First-principles data

According to DFT-r2SCAN, a (11-20)-oriented surface of zirconium niobium aluminum carbide (Zr3NbAl2C2) (P3m1, No. 156) (4.8 Å film) has a mean distance to the nearest neighbour of 2.304 Å, a distance between the film's outermost nuclei of 3.326 Å and a shortest distance between two atoms of 2.061 Å. According to DFT-PBEsol, the (110) surface of HfIrCoIn (F-43m) (4.5 Å film) has a mean distance to the nearest neighbour of 2.495 Å, a distance between the film's outermost nuclei of 2.821 Å and a shortest distance between two atoms of 2.378 Å. At the DFT-r2SCAN level, the (001) surface of Ta2WGe6 (C222) (13.4 Å film) shows a mean distance to the nearest neighbour of 2.565 Å, a distance between the film's outermost nuclei of 11.60 Å and a shortest distance between two atoms of 2.523 Å. At the DFT-HSE06 level, the (010) surface of Ca2AlNbO6 (P21/c) (10.8 Å film) shows a mean distance to the nearest neighbour of 1.954 Å, a distance between the film's outermost nuclei of 10.16 Å and a shortest distance between two atoms of 1.755 Å. According to DFT-PBEsol, a thin (10-10)-oriented layer of Sr-Mg compound Sr5Mg (about 12 Å thick ({11-20} on the underlying hexagonal axes), with Ca for the outermost Sr) has a mean distance to the nearest neighbour of 3.771 Å, a height between the outermost atoms of 9.987 Å and a distance from a replaced site to the nearest atom of the rest of the film of 3.592 Å. At the DFT-r2SCAN level, the (100) surface of Ba5Sr4 (I4/mmm) (21.5 Å film) shows a mean distance to the nearest neighbour of 4.264 Å, a distance between the film's outermost nuclei of 19.88 Å and a shortest distance between two atoms of 4.191 Å. According to DFT-PBEsol, the (11-20) surface of CoPd3Ni3 (R3m) (3.9 Å film) has a mean distance to the nearest neighbour of 2.405 Å, a distance between the film's outermost nuclei of 2.717 Å and a shortest distance between two atoms of 2.155 Å. At the DFT-r2SCAN level, a (100)-oriented surface of titanium niobium arsenide (TiNb2As) (I-4, No. 82) (10.2 Å film) shows a mean distance to the nearest neighbour of 2.584 Å, a distance between the film's outermost nuclei of 9.708 Å and a shortest distance between two atoms of 2.539 Å. At the DFT-r2SCAN level, a (100)-oriented surface of stannite Cu2HgGeS4 (I-42m, No. 121) (8.2 Å film) shows a mean distance to the nearest neighbour of 2.274 Å, a distance between the film's outermost nuclei of 7.935 Å and a shortest distance between two atoms of 2.168 Å. According to HSE06+D3, a two-dimensional crystal of Ca1 P1 S3 (R-3, No. 148) (1 layer) has a mean distance to the nearest neighbour of 2.185 Å, a height between the outermost atoms of 3.332 Å and a lattice constant a of 6.508 Å. At the DFT-PBEsol level, a thin (100)-oriented layer of As1 La1 Pd1 Rh1 Sb1 (about 9 Å thick (on the ordered crystal's own axes), with Cu for the outermost Rh) shows a mean distance to the nearest neighbour of 2.657 Å, a height between the outermost atoms of 7.197 Å and a distance from a replaced site to the nearest atom of the rest of the film of 2.454 Å. According to DFT-r2SCAN, a (010)-oriented surface of barium platinum silicide (Ba2PtSi) (Amm2, No. 38) (5.0 Å film) has a mean distance to the nearest neighbour of 2.738 Å, a distance between the film's outermost nuclei of 3.865 Å and a shortest distance between two atoms of 2.382 Å. At the DFT-PBEsol level, the (100) surface of Mg2HgZnSe4 (I-42m) (8.9 Å film) shows a mean distance to the nearest neighbour of 2.559 Å, a distance between the film's outermost nuclei of 9.005 Å and a shortest distance between two atoms of 2.423 Å. At the DFT-r2SCAN level, a (110)-oriented surface of Ti-Ir-Cu compound Ti4IrCu (P4/mmm, No. 123) (4.2 Å film) shows a mean distance to the nearest neighbour of 2.494 Å, a distance between the film's outermost nuclei of 2.193 Å and a shortest distance between two atoms of 2.455 Å. According to DFT-PBEsol, a (101)-oriented surface of Pu-Pd-In compound Pu2Pd2In (P4/mbm, No. 127) (5.2 Å film) (remark: not the ground state) has a mean distance to the nearest neighbour of 2.736 Å, a distance between the film's outermost nuclei of 3.698 Å and a shortest distance between two atoms of 2.680 Å. According to DFT-PBEsol, a (001)-oriented surface of Se1 Te1 (P212121, No. 19) (5.6 Å film) has a mean distance to the nearest neighbour of 2.520 Å, a distance between the film's outermost nuclei of 4.342 Å and a shortest distance between two atoms of 2.508 Å.